HSEsol gives ZnBeTe2 (space group P-4m2, #115) a magnetic moment of 0.0 μB per atom.